At the vdW-DF2 level, Zr4Cu3Ni5Sn4 in P-43m shows a ΔHf of -0.3 eV atom⁻¹.